First-principles data

When Mn2Co3Al(100) surface in Cmmm (7.9 Å thick film) is calculated with r2SCAN, the surface energy is 2.4 J/m².